Simulation summary

crystal; symmetry; system; method; remark; result
Pb2ZrTiO6; R3m; Re dopant on a Ti site, best-case growth conditions for incorporation, μ_Re = 0 eV and μ_Ti = -5.29 eV with the elemental standard states as zero; r2SCAN with HSE06 band edges; not checked against measurements; "formation energy in the +3 charge state with the Fermi level at the valence band maximum -5.81 eV; formation energy in the +2 charge state with the Fermi level at the valence band maximum -4.03 eV; formation energy in the +1 charge state with the Fermi level at the valence band maximum -2.02 eV; formation energy in the 0 charge state with the Fermi level at the valence band maximum 0.16 eV; defect formation energy with EF halfway between the VBM and CBM -0.15 eV"
InAlP2; P-4m2; Cu on Al's site, with the pure elements as reservoirs; HSE; "not converged with the cell's size; not checked against measurements"; formation energy in the 0 charge state with the Fermi level at the valence band maximum 3.25 eV
Ta3N5; Cmcm; interstitial Ag, in the growth that favours it most, with chemical potentials relative to the elements of 0 eV for Ag; r2SCAN with HSE06 band edges; "a lower state may be missing; not checked against measurements"; "formation energy in the +3 charge state with the Fermi level at the valence band maximum -0.49 eV; formation energy in the +2 charge state with the Fermi level at the valence band maximum -0.16 eV; formation energy in the +1 charge state with the Fermi level at the valence band maximum -0.16 eV; defect formation energy with EF halfway between the VBM and CBM 0.98 eV"
MgZn3Se4; P-43m; interstitial F, an ordered alloy, in the growth that favours it most, with chemical potentials relative to the elements of -4.31 eV for F; r2SCAN with HSE06 band edges; "a lower state may be missing; not checked against measurements"; "formation energy in the +1 charge state with the Fermi level at the valence band maximum 2.03 eV; formation energy in the -1 charge state with the Fermi level at the valence band maximum 3.06 eV; defect formation energy with EF halfway between the VBM and CBM 1.74 eV"
zinc-blende AlP; F-43m; interstitial Pt, in the growth that favours it most, with chemical potentials relative to the elements of -1.29 eV for Pt; r2SCAN with HSE06 band edges; "a lower state may be missing; not checked against measurements"; "formation energy in the +2 charge state with the Fermi level at the valence band maximum 1.83 eV; formation energy in the +1 charge state with the Fermi level at the valence band maximum 2.03 eV; formation energy in the 0 charge state with the Fermi level at the valence band maximum 2.66 eV; formation energy in the -1 charge state with the Fermi level at the valence band maximum 5.50 eV; defect formation energy with EF halfway between the VBM and CBM 2.66 eV"
Al7BN8; Cm; Ca dopant on an Al site, ordered alloy, 4b site with 4 N nearest neighbors at an average distance of 1.90 Å, under the growth conditions most favorable for the defect, Δμ_Ca = -1.53 eV and Δμ_Al = -2.23 eV relative to the elemental phases; r2SCAN with HSE06 band edges; "a lower state may be missing; the host itself is unstable; the chemical potentials are unsure; not converged with the cell's size; not checked against measurements"; "formation energy in the -1 charge state with the Fermi level at the valence band maximum 4.86 eV; defect formation energy with EF halfway between the VBM and CBM 2.32 eV"
zircon-type ZrSiO4; -; Na dopant on a Si site, best-case growth conditions for incorporation, μ_Na = -2.56 eV and μ_Si = -7.11 eV with the elemental standard states as zero; r2SCAN with HSE06 band edges; "not converged with the cell's size; an unsure finite-size correction; not checked against measurements"; "formation energy in the -3 charge state with the Fermi level at the valence band maximum 13.90 eV; defect formation energy with EF halfway between the VBM and CBM 4.23 eV"
InAl3P4; P-43m; interstitial W, an ordered alloy, in the growth that favours it most, with chemical potentials relative to the elements of -0.09 eV for W; r2SCAN with HSE06 band edges; "a lower state may be missing; an unsure finite-size correction; not checked against measurements"; formation energy in the +3 charge state with the Fermi level at the valence band maximum 2.23 eV
ferroelectric LiNbO3; -; Ir dopant on a Li site, best-case growth conditions for incorporation, μ_Ir = 0 eV and μ_Li = -3.08 eV with the elemental standard states as zero; r2SCAN with HSE06 band edges; not checked against measurements; "formation energy in the +4 charge state with the Fermi level at the valence band maximum -8.87 eV; formation energy in the +3 charge state with the Fermi level at the valence band maximum -6.99 eV; formation energy in the +2 charge state with the Fermi level at the valence band maximum -4.76 eV; formation energy in the 0 charge state with the Fermi level at the valence band maximum 3.42 eV; formation energy in the -2 charge state with the Fermi level at the valence band maximum 11.25 eV; defect formation energy with EF halfway between the VBM and CBM 0.27 eV"
MgAl2O4 spinel; -; Bi dopant on an Al site, best-case growth conditions for incorporation, μ_Bi = -1.56 eV and μ_Al = -6.77 eV with the elemental standard states as zero; r2SCAN with HSE06 band edges; not checked against measurements; "formation energy in the +1 charge state with the Fermi level at the valence band maximum 0.47 eV; formation energy in the 0 charge state with the Fermi level at the valence band maximum 3.17 eV; formation energy in the -1 charge state with the Fermi level at the valence band maximum 9.49 eV; formation energy in the -2 charge state with the Fermi level at the valence band maximum 15.81 eV; defect formation energy with EF halfway between the VBM and CBM 3.17 eV"
zinc-blende ZnS; F-43m; W dopant on a Zn site, best-case growth conditions for incorporation, μ_W = 0 eV and μ_Zn = -0.61 eV with the elemental standard states as zero; r2SCAN with HSE06 band edges; "an unsure finite-size correction; not checked against measurements"; formation energy in the +3 charge state with the Fermi level at the valence band maximum 0.14 eV
C-type Sc2O3; -; Mn dopant on a Sc site, site 8a, first shell 6 × O at 2.12 Å on average, in the dopant's best-case growth limit, with Mn at -2.97 eV and Sc at -7.13 eV versus their elemental reference phases; r2SCAN with HSE06 band edges; "a lower state may be missing; an unsure finite-size correction; not checked against measurements"; formation energy in the +4 charge state with the Fermi level at the valence band maximum -1.50 eV
Ge4Se3S; P-1; Nb on Ge's site, an ordered alloy, on the 2i site with 1 S + 2 Se neighbours at a mean 2.53 Å, in the growth that favours it most, with chemical potentials relative to the elements of -2.6 eV for Nb and 0 eV for Ge; r2SCAN+rVV10 with HSE06 band edges; not checked against measurements; "formation energy in the +2 charge state with the Fermi level at the valence band maximum 1.85 eV; formation energy in the +1 charge state with the Fermi level at the valence band maximum 1.94 eV; formation energy in the 0 charge state with the Fermi level at the valence band maximum 2.49 eV; formation energy in the -1 charge state with the Fermi level at the valence band maximum 3.62 eV; formation energy in the -2 charge state with the Fermi level at the valence band maximum 4.97 eV; defect formation energy with EF halfway between the VBM and CBM 2.49 eV"
tetragonal perovskite BaTiO3; -; Ru dopant on a Ba site, using elemental reference phases for the atomic chemical potentials; HSE; "the perfect host is probably unstable at 0 K; a hybrid suits this metal reservoir poorly; not checked against measurements"; formation energy in the +4 charge state with the Fermi level at the valence band maximum 0.48 eV
ferroelectric LiTaO3; R3c; Ca on Ta's site, in the growth that favours it most, with chemical potentials relative to the elements of -5.98 eV for Ca and -8.51 eV for Ta; r2SCAN with HSE06 band edges + a polaron self-interaction correction; not checked against measurements; formation energy in the -2 charge state with the Fermi level at the valence band maximum 8.74 eV
tellurobismuthite (Bi2Te3); -; O dopant on a Te site, 6c lattice site, coordination shell of 3 Bi and 2 Te, mean distance 3.36 Å, best-case growth for forming this defect, oxygen chemical potential at -1.87 eV and tellurium at 0 eV with respect to their elemental values; r2SCAN+rVV10 with HSE06 band edges; "the defect may not keep this charge in a larger cell; not checked against measurements"; "formation energy in the -1 charge state with the Fermi level at the valence band maximum 2.26 eV; formation energy in the -2 charge state with the Fermi level at the valence band maximum 3.32 eV"
MgZn7Se8; F-43m; Si interstitial, alloy with ordered site occupancies, growth conditions best suited to forming the defect, μ_Si − μ_Si(elemental) = 0 eV; r2SCAN with HSE06 band edges; "a lower state may be missing; the guest may have taken a host atom's site; an unsure finite-size correction; not checked against measurements"; formation energy in the +4 charge state with the Fermi level at the valence band maximum -0.27 eV
Zn4SeS3; P-43m; Rh dopant on a Zn site, ordered alloy, under the most favorable growth conditions for the defect, Δμ_Rh = -0.14 eV and Δμ_Zn = -0.94 eV relative to the elemental phases; r2SCAN with HSE06 band edges; "the defect may not keep this charge in a larger cell; an unsure finite-size correction; not checked against measurements"; formation energy in the +3 charge state with the Fermi level at the valence band maximum 1.33 eV
rhombohedral YOF; R-3m; Ni dopant on an Y site, best-case growth conditions for incorporation, μ_Ni = -1.31 eV and μ_Y = -8.27 eV with the elemental standard states as zero; r2SCAN with HSE06 band edges; "an unsure finite-size correction; not checked against measurements"; formation energy in the -3 charge state with the Fermi level at the valence band maximum 15.25 eV
zinc-blende BAs; -; Pt dopant on a B site, best-case growth conditions for incorporation, μ_Pt = -1.77 eV and μ_B = -0.24 eV with the elemental standard states as zero; r2SCAN with HSE06 band edges; not checked against measurements; "formation energy in the +2 charge state with the Fermi level at the valence band maximum 4.10 eV; formation energy in the +1 charge state with the Fermi level at the valence band maximum 3.71 eV; formation energy in the 0 charge state with the Fermi level at the valence band maximum 4.35 eV; formation energy in the -1 charge state with the Fermi level at the valence band maximum 5.64 eV; formation energy in the -2 charge state with the Fermi level at the valence band maximum 7.98 eV; defect formation energy with EF halfway between the VBM and CBM 4.35 eV"
zinc-blende BP; F-43m; Cr interstitial, optimal growth conditions for doping, Cr at -0.51 eV on a chemical-potential scale where the pure element is 0; r2SCAN with HSE06 band edges; "a lower state may be missing; an unsure finite-size correction; not checked against measurements"; formation energy in the +2 charge state with the Fermi level at the valence band maximum 3.77 eV
YAl3N4; Cm; Pt dopant on an Y site, ordered alloy, under the most favorable growth conditions for the defect, Δμ_Pt = -0.45 eV and Δμ_Y = -2.89 eV relative to the elemental phases; r2SCAN with HSE06 band edges; "the host itself is unstable; the chemical potentials are unsure; not checked against measurements"; "formation energy in the +2 charge state with the Fermi level at the valence band maximum 0.65 eV; formation energy in the +1 charge state with the Fermi level at the valence band maximum 1.41 eV; formation energy in the 0 charge state with the Fermi level at the valence band maximum 2.97 eV; formation energy in the -1 charge state with the Fermi level at the valence band maximum 5.16 eV; formation energy in the -2 charge state with the Fermi level at the valence band maximum 8.15 eV; defect formation energy with EF halfway between the VBM and CBM 2.97 eV"
cristobalite-like GeSe2; I-42d; Pt dopant on a Ge site, best-case growth conditions for incorporation, μ_Pt = -1.09 eV and μ_Ge = -0.67 eV with the elemental standard states as zero; r2SCAN+rVV10 with HSE06 band edges; not checked against measurements; "formation energy in the +2 charge state with the Fermi level at the valence band maximum 1.98 eV; formation energy in the -1 charge state with the Fermi level at the valence band maximum 3.35 eV; formation energy in the -2 charge state with the Fermi level at the valence band maximum 5.08 eV; formation energy in the -3 charge state with the Fermi level at the valence band maximum 7.16 eV; defect formation energy with EF halfway between the VBM and CBM 2.16 eV"
YAG (Y3Al5O12); Ia-3d; Nb dopant on an Y site, best-case growth conditions for incorporation, μ_Nb = -0.47 eV and μ_Y = -3.94 eV with the elemental standard states as zero; r2SCAN with HSE06 band edges; not checked against measurements; "formation energy in the +2 charge state with the Fermi level at the valence band maximum -5.79 eV; formation energy in the +1 charge state with the Fermi level at the valence band maximum -2.96 eV; formation energy in the 0 charge state with the Fermi level at the valence band maximum 1.28 eV; formation energy in the -1 charge state with the Fermi level at the valence band maximum 7.22 eV; formation energy in the -2 charge state with the Fermi level at the valence band maximum 14.22 eV; defect formation energy with EF halfway between the VBM and CBM 0.17 eV"